Calculated properties

| Crystal | Functional | Remark | Result |
|---|---|---|---|
| Ru(0001) [P6$_3$/mmc] grown on Si$_3$N$_4$(10$\bar{1}$0) [P6$_3$/m] | r2SCAN+rVV10 | - | minimum interfacial distance 2.10 Å; interfacial dipole -0.25 eV |
| BaAgSb(0001) [P6$_3$/mmc] covered by CuAu$_3$(111) [Pm$\bar{3}$m] | r2SCAN+rVV10 with HSE06 band edges | this method failed a lab check: a barrier's change between two metals on one substrate | electron injection barrier 0.84 eV; hole injection barrier -0.48 eV |
| Si dissolved in Al at 650 K | r2SCAN | - | grain boundary segregation free energy -0.309 eV; most negative segregation energy -0.355 eV; solute-induced volume change ΔV per solute atom -2.279 Å³ |
| SnF$_3$(100) [Fm$\bar{3}$m] covered by FePt(001) [P4/mmm] | r2SCAN+rVV10 with HSE06 band edges | this method failed a lab check: a barrier's change between two metals on one substrate | electron injection barrier 0.38 eV; hole injection barrier 3.59 eV |
| Li$_3$TaO$_4$(001) [C2/c] grown on CuCrO$_2$(1$\bar{1}$02) [R$\bar{3}$m] | r2SCAN+rVV10 | - | work of separation 1.80 J/m²; minimum interfacial distance 1.90 Å; interfacial dipole -0.25 eV |
| Ge(110)/ZrPd$_3$ interface | r2SCAN with HSE06 band edges | this method failed its lab check | electron injection barrier 0.52 eV; hole injection barrier 0.13 eV |
| MoSe$_2$(0001) [P6$_3$/mmc] grown on MgTiO$_3$(0001) [R$\bar{3}$] | r2SCAN+rVV10 | - | work of separation 0.42 J/m²; minimum interfacial distance 2.79 Å; interfacial dipole -0.16 eV |
| Ge covered by a-Y$_{0.9}$Al$_{0.1}$O$_{1.5}$ | r2SCAN | a learned potential made the glass; this method failed its lab check | ρ (insulator) 4.790 g/cm3; high-frequency dielectric constant of the insulator 3.676 |